Calculated properties

- amorphous InGaZnO4, In atom (neighbours O at 2.13, 2.17, 2.19, 2.20 and 2.26 Å; H at 1.97 Å; nearest metal Zn at 3.14 Å; 1.97 Å from the defect) at an O vacancy holding one H (charge +1; as H on metal; the missing O was bonded to 3 In and 1 Ga; nearest metals In at 2.1 Å, In at 2.2 Å, Ga at 2.3 Å, In at 2.3 Å and Ga at 3.3 Å): HSE06 ΔSCF on r2SCAN geometries (remark: not checked against measurements; a learned potential made the glass; without the cell's charged background, about 0.2 eV higher per unit of positive charge) indium 3d core-level binding energy minus its mean value in the film without defects 0.07 eV
- amorphous In2O3, In atom (neighbours O at 2.09, 2.23, 2.24, 2.34 and 2.58 Å; H at 1.83 Å; nearest metal In at 3.19 Å; 1.83 Å from the defect) at an O vacancy holding one H (charge -1; as H on metal; the missing O was bonded to 3 In; nearest metals In at 1.4 Å, In at 1.9 Å, In at 2.3 Å, In at 3.1 Å and In at 3.8 Å): HSE06 ΔSCF on r2SCAN geometries (remark: not checked against measurements; a learned potential made the glass; metals trap two of the electrons, and in HSE06 such forms are almost never as stable as charge +1; without the cell's charged background, about 0.2 eV higher per unit of positive charge) indium 3d core-level binding energy minus its mean value in the film without defects 0.16 eV
- a-In–Ga–Zn–O with cation ratio In:Ga:Zn = 4:1:1, In atom (neighbours O at 2.06, 2.09, 2.11, 2.13 and 2.21 Å; nearest metal Ga at 3.13 Å; 2.48 Å from the defect) at an O vacancy (charge +2; the missing O was bonded to 3 In and 1 Ga; nearest metals Ga at 2.1 Å, In at 2.5 Å, In at 2.5 Å, In at 2.6 Å and Zn at 2.8 Å): LAK ΔSCF on r2SCAN geometries (remark: not checked against measurements; a learned potential made the glass; without the cell's charged background, about 0.2 eV higher per unit of positive charge) indium 3d core-level binding energy minus its mean value in the film without defects 0.28 eV
- amorphous In-Zn oxide (In:Zn = 1:3), In atom (with a share of the trapped electrons; neighbours O at 2.11, 2.18, 2.21 and 2.28 Å; nearest metal In at 3.02 Å; 1.96 Å from the defect) at an O vacancy (charge 0; the missing O was bonded to 3 In and 1 Zn; nearest metals In at 2.0 Å, In at 2.0 Å, In at 2.7 Å, Zn at 2.7 Å and Zn at 2.9 Å): r2SCAN ΔSCF (remark: not checked against measurements; a learned potential made the glass; it may ionize in a larger cell) indium 3d core-level binding energy minus its mean value in the film without defects -0.32 eV
- a-In–Ga–Zn–O with cation ratio In:Ga:Zn = 5:1:3, In atom (with a share of the trapped electrons; neighbours O at 2.07, 2.17, 2.21 and 2.23 Å; nearest metal Zn at 3.04 Å; 1.83 Å from the defect) at an O vacancy holding one H (charge -1; as H on metal; the missing O was bonded to 1 Ga and 2 Zn; nearest metals In at 1.6 Å, In at 1.8 Å, Zn at 1.9 Å, Zn at 3.5 Å and In at 3.6 Å): HSE06 ΔSCF on r2SCAN geometries (remark: not checked against measurements; a learned potential made the glass; it may ionize in a larger cell; metals trap two of the electrons, and in HSE06 such forms are almost never as stable as charge +1; without the cell's charged background, about 0.2 eV higher per unit of positive charge) indium 3d core-level binding energy minus its mean value in the film without defects -0.59 eV
- a-In–Ga–Zn–O with cation ratio In:Ga:Zn = 3:1:2, In atom (neighbours O at 2.11, 2.12, 2.12, 2.19, 2.30 and 2.33 Å; nearest metal Zn at 3.17 Å), defect-free, quenched sample 3: HSE06 ΔSCF on r2SCAN geometries (remark: not checked against measurements; a learned potential made the glass) indium 3d core-level binding energy minus its mean value in the film without defects -0.35 eV
- a-In–Ga–Zn–O with cation ratio In:Ga:Zn = 4:2:3, In atom (with a share of the trapped electrons; neighbours O at 2.11, 2.11 and 2.23 Å; nearest metal In at 2.80 Å; 2.76 Å from the defect) at interstitial H (charge -1; as a hydroxyl; nearest metals In at 2.6 Å, In at 2.7 Å, In at 2.8 Å, In at 2.8 Å and Zn at 3.1 Å): HSE06 ΔSCF on r2SCAN geometries (remark: not checked against measurements; a learned potential made the glass; it may ionize in a larger cell; metals trap two of the electrons, and in HSE06 such forms are almost never as stable as charge +1; includes a lasting rearrangement of the glass; without the cell's charged background, about 0.2 eV higher per unit of positive charge) indium 3d core-level binding energy minus its mean value in the film without defects -0.41 eV
- a-In–Ga–Zn–O with cation ratio In:Ga:Zn = 3:2:1, metal atom (of those within 4 Å) whose 1s level changes most at an O vacancy (charge +2): LAK ΔSCF on r2SCAN geometries (remark: not checked against measurements; a learned potential made the glass; without the cell's charged background, about 0.2 eV higher per unit of positive charge) In 3d core-level shift (CLS) averaged over 4 In sites and referenced to the mean In binding energy in the defect-free film 0.41 eV, minimum In 3d core-level binding-energy shift over 4 In sites (relative to the In mean in the defect-free film) 0.21 eV, highest In 3d core-level shift among 4 In sites, relative to the mean In 3d binding energy of the defect-free film 0.66 eV
- amorphous In-Zn-O with In:Zn = 1:1, In atom (neighbours O at 2.11, 2.12, 2.15, 2.19, 2.24 and 2.36 Å; nearest metal In at 3.12 Å; 2.94 Å from the defect) at interstitial H (charge +1; as a hydroxyl; nearest metals Zn at 2.5 Å, Zn at 2.5 Å, In at 2.8 Å, In at 2.9 Å and In at 3.1 Å): r2SCAN ΔSCF (remark: not checked against measurements; a learned potential made the glass; without the cell's charged background, about 0.2 eV higher per unit of positive charge) indium 3d core-level binding energy minus its mean value in the film without defects 0.05 eV
- amorphous In-Zn-O with In:Zn = 2:1, In atom (with a share of the trapped electrons; neighbours O at 2.16, 2.17 and 2.20 Å; nearest metal In at 3.33 Å; 1.71 Å from the defect) at an O vacancy (charge 0; the missing O was bonded to 3 In; nearest metals In at 1.7 Å, In at 1.8 Å, In at 2.8 Å, In at 3.3 Å and In at 3.7 Å): r2SCAN ΔSCF (remark: not checked against measurements; a learned potential made the glass) indium 3d core-level binding energy minus its mean value in the film without defects -0.24 eV
- a-In–Ga–Zn–O with cation ratio In:Ga:Zn = 3:1:1, In atom (neighbours O at 2.05, 2.09, 2.23, 2.23, 2.27 and 2.47 Å; nearest metal Ga at 3.23 Å), defect-free, quenched sample 4: LAK ΔSCF on r2SCAN geometries (remark: not checked against measurements; a learned potential made the glass) indium 3d core-level binding energy minus its mean value in the film without defects -0.05 eV
- a-In–Ga–Zn–O with cation ratio In:Ga:Zn = 10:1:1, In atom (neighbours O at 2.15, 2.16, 2.18, 2.22 and 2.61 Å; H at 1.90 Å; nearest metal In at 3.06 Å; 1.9 Å from the defect) at an O vacancy holding one H (charge +1; as H on metal; the missing O was bonded to 3 In; nearest metals In at 2.1 Å, In at 2.3 Å, In at 2.4 Å, In at 2.9 Å and Zn at 3.2 Å): HSE06 ΔSCF on r2SCAN geometries (remark: not checked against measurements; a learned potential made the glass; without the cell's charged background, about 0.2 eV higher per unit of positive charge) indium 3d core-level binding energy minus its mean value in the film without defects 0.62 eV
- a-In–Ga–Zn–O with cation ratio In:Ga:Zn = 1:3:2, random atom, defect-free: LAK ΔSCF on r2SCAN geometries (remark: not checked against measurements; a learned potential made the glass) In 3d core-level binding energy shift relative to the In average in the defect-free film (maximum over 12 sites) 0.15 eV, 1-sigma scatter of the indium 3d core-electron binding energy shift (ΔCEBE) across 12 sites 0.23 eV, average In 3d binding energy shift of the 6 In atoms coordinated by 5 O, with respect to the In average in the defect-free film -0.13 eV, average In 3d binding energy shift of the 5 In atoms coordinated by 6 O, with respect to the In average in the defect-free film -0.28 eV, O 1s BE shift vs. the defect-free film's O mean (average of 48 sites) 0.00 eV, ΔBE(O 1s) relative to the O mean in the defect-free film (min of 48 sites) -0.88 eV
- a-In–Ga–Zn–O with cation ratio In:Ga:Zn = 2:1:1, In atom (with a share of the trapped electrons; neighbours O at 2.14, 2.20, 2.26, 2.26 and 2.40 Å; nearest metal Zn at 2.85 Å; 2.25 Å from the defect) at an O vacancy (charge 0; the missing O was bonded to 2 In, 1 Ga and 1 Zn; nearest metals Zn at 1.4 Å, In at 2.3 Å, In at 2.4 Å, Ga at 2.4 Å and Zn at 3.5 Å): HSE06 ΔSCF on r2SCAN geometries (remark: not checked against measurements; a learned potential made the glass; it may ionize in a larger cell) indium 3d core-level binding energy minus its mean value in the film without defects -1.03 eV
- a-In–Ga–Zn–O with cation ratio In:Ga:Zn = 2:2:1, In atom (with a share of the trapped electrons; neighbours O at 2.10, 2.12, 2.32 and 2.40 Å; nearest metal In at 2.77 Å; 2.47 Å from the defect) at interstitial H (charge -1; as a hydroxyl; nearest metals In at 2.5 Å, In at 2.7 Å, Ga at 2.8 Å, In at 2.8 Å and In at 2.9 Å): LAK ΔSCF on r2SCAN geometries (remark: not checked against measurements; a learned potential made the glass; metals trap two of the electrons, and in HSE06 such forms are almost never as stable as charge +1; without the cell's charged background, about 0.2 eV higher per unit of positive charge) indium 3d core-level binding energy minus its mean value in the film without defects -0.35 eV